Calculated properties

We ran rev-vdW-DF2 on Rh(C2H4)Cp adsorbed on Rh(100) (remark: a bond is so stretched that an adsorbate may be little more than its pieces; a pose with a barely broken bond is lower; some starts fell apart, so it may be short-lived) and found that its nearest-neighbour distance from adsorbate Rh to surface Rh is 2.54 Å, its d_min(C–Rh), adsorbate C to surface Rh is 2.10 Å, its d(Rh–C) in the adsorbate is 2.34 Å, its maximum C–C bond distance in the adsorbate is 1.49 Å, its d(Rh–H) in the adsorbate is 1.87 Å and its d(C–H) in the adsorbate is 1.17 Å.